We ran DSH on neutral V_N (next to 2 Al, 1 Ga and 1 In) in InGa₂Al₅N₈ [P4̄m2, tetragonal] (32-atom supercell) and found that its calculated widest gap near the Fermi level is 2.317 eV, its calculated gap between filled and empty levels is 1.181 eV, its net spin moment of the cell is 1 μB and its largest spin moment on one atom is 0.049 μB.

We ran DFT-r2SCAN on AcLaTl2Se4 [P2/m] and found that its hole mass (harmonic mean over directions) is 0.354 m_e, its shear modulus (Hill average) is 19.51 GPa, its Young's modulus (Hill average) is 49.76 GPa, its Poisson's ratio (Hill average) is 0.276, its longitudinal speed of sound in a polycrystal is 3.052 km/s and its transverse speed of sound in a polycrystal is 1.699 km/s.

We ran r2SCAN+D3(BJ)-ATM on InBiO₄ [Cmmm, orthorhombic] and found that its formation energy is -1.33 eV per atom.

When Mg substituting for Se (site 3 of 3) in HfSe3 [P21/m] (1 in 24) is calculated with DFT (LDA) (remark: doubtful: it includes the strain energy of another functional's geometry), the substitution energy is 1.17 eV.

We ran DFT-PBEsol on Pd6Sn2Si [P-62m] and found that its volume is 15.8 Å³ per atom.

We ran DFT-PBEsol on Pb_Al in delafossite CuAlO₂ [R3̄m, rhombohedral] (1/13 substitution) and found that its net spin moment of the cell is 1 μB and its largest spin moment on one atom is 0.168 μB.

We ran DFT-PBEsol on C_N in Ca₂BeN₂ [I4/mmm, tetragonal] (1/10 substitution) and found that its substitution energy is 4.04 eV.

We ran GW (G0W0@PBEsol) on neutral Si_Ge (site 1 of 2) in ZrGe₂Si₃N₈ [Cc, monoclinic] (28-atom supercell) and found that its calculated widest gap near the Fermi level is 4.555 eV and its calculated gap between filled and empty levels is 4.555 eV.

We ran DFT-HSE06 on the (010) face of PtSeTe [P2₁/m, monoclinic] (7.8 Å thick film) (remark: doubtful: it includes the strain energy of another functional's geometry) and found that its surface energy is 0.91 J/m².

We ran DFT-r2SCAN on NiPt₃Ge₂ [Pmc2₁, orthorhombic] and found that its calculated band gap is 0.00 eV.

When Sr₂Ca₆RhAg [Fm3̄m, cubic] is calculated with BLYP, the density of states within about 0.4 eV of the Fermi level is 0.653 states/eV per atom.

We ran DFT (LDA) on the (101̄0) face of Y₄Zn₃Al [R3̄m, rhombohedral] (5.8 Å thick film) (remark: doubtful: it includes the strain energy of another functional's geometry) and found that its surface energy is 1.53 J/m².

When neutral V_P in Pa₃P₄ [I4̄3d, cubic] (28-site supercell, μ_Pa at the Pa-rich limit) is calculated with revTPSS (remark: doubtful: it includes the strain energy of another functional's geometry), the formation energy is 1.06 eV.

When Mn₂FeRuNi₂Ga₂ [P4̄m2, tetragonal] is calculated with DFT (LDA), the volume is 11.5 Å³ per atom.

When BaCaBiBr [R-3m] is calculated with DFT-PBEsol, the elastic constant C13 is 20.88 GPa, the elastic constant C33 is 37.89 GPa, the elastic constant C44 is 18.04 GPa, the Poisson's ratio (Hill average) is 0.306, the longitudinal speed of sound in a polycrystal is 3.011 km/s and the transverse speed of sound in a polycrystal is 1.591 km/s.

We ran DFT-PBEsol on Ag_Mg in MgY₂Te₄ [I4₁/amd, tetragonal] (1/4 substitution) and found that its lattice constant a is 8.713 Å, its lattice constant c is 12.48 Å, its mean distance from the doped site to its 4 nearest neighbours is 2.746 Å and its change in volume per atom is -0.829 %.

We ran DFT-HSE06 on Fe5AlSi4 [P4/mmm] (remark: doubtful: it includes the strain energy of another functional's geometry) and found that its formation energy is -0.01 eV per atom.

When Be_Si in hexagonal YSi₂ (1/16 substitution) is calculated with DFT-PBEsol, the density of states within about 0.4 eV of the Fermi level is 0.496 states/eV per atom.

We ran DFT (LDA) on Te_P (site 1 of 2) in In₂NP [P3m1, trigonal] (1/8 substitution) (remark: doubtful: it includes the strain energy of another functional's geometry) and found that its substitution energy is 0.46 eV.

When Rh2AsBi [P21/c] is calculated with DFT-HSE06, the density of states within about 0.4 eV of the Fermi level is 0.421 states/eV per atom.

When the (112̄0) face of InGaNAs [R3m, rhombohedral] (9.3 Å thick film) is calculated with DFT-HSE06 (remark: doubtful: it includes the strain energy of another functional's geometry), the surface energy is 0.13 J/m².

When Cd₆S₅Te [C2, monoclinic] is calculated with PET-MAD-S 1.6 (machine-learned potential), the volume is 26.8 Å³ per atom.

When Co_Pt in Pt₂Cu₃ [C2/m, monoclinic] (1/12 substitution) is calculated with DFT-HSE06, the density of states within about 0.4 eV of the Fermi level is 0.313 states/eV per atom, the spin polarisation near the Fermi level is -1.74 %, the net spin moment of the cell is 2.858 μB and the largest spin moment on one atom is 2.513 μB.

We ran DFT-PBEsol on Au_Rh in RhCo₂Ni₉ [P4/mmm, tetragonal] (1/4 substitution) and found that its density of states within about 0.4 eV of the Fermi level is 1.399 states/eV per atom, its spin polarisation near the Fermi level is -61.31 %, its net spin moment of the cell is 39.11 μB and its largest spin moment on one atom is 1.804 μB.

When neutral Heᵢ in TaMnGa₂ [P4/mmm, tetragonal] (relative to the pure elements, supercell of 32 atoms) is calculated with DFT-PBEsol, the formation energy is 3.27 eV.

We ran DFT-HSE06 on a neutral Se vacancy (next to 3 Mg and 1 Mn) in BaMg2MnSe4 [Cmcm] (32-atom cell) and found that its calculated widest gap near the Fermi level is 1.760 eV, its calculated gap between filled and empty levels is 1.760 eV, its net spin moment of the cell is 0.000 μB and its largest spin moment on one atom is 4.601 μB.

When Ta₄Nb₂C₅ [C2/m, monoclinic] is calculated with DFT-r2SCAN, the calculated band gap is 0.00 eV.

When a thin film exposing the (110) face of Fe₂CuAl₃ (ca. 8 Å thick, outermost copper exchanged for manganese) is calculated with DFT-PBEsol, the density of states within about 0.2 eV of the Fermi level is 0.860 states/eV per atom, the spin polarisation near the Fermi level is -44.89 % and the largest spin moment on one atom is 2.999 μB.

We ran r2SCAN+SOC on neutral V_Si (site 1 of 5) in Ge₆Si₅C [Pm, monoclinic] (relative to the pure elements, supercell of 72 atoms) (remark: doubtful: it includes the strain energy of another functional's geometry) and found that its formation energy is 2.27 eV.

When the (112̄0) face of Y₂NiAs₂ [P6₃/mmc, hexagonal] (6.1 Å thick film) is calculated with DFT-HSE06, the calculated smallest direct gap is 0.525 eV.

When the (110) face of MoPtPdNi [P4mm, tetragonal] (3.8 Å thick film) is calculated with EV93, the density of states within about 0.2 eV of the Fermi level is 1.340 states/eV per atom.

We ran DFT-PBEsol on a neutral Rh-on-Ge antisite in Rh2Ga2Ge [P-3m1] (30-atom cell, from the pure elements) and found that its formation energy is 1.59 eV.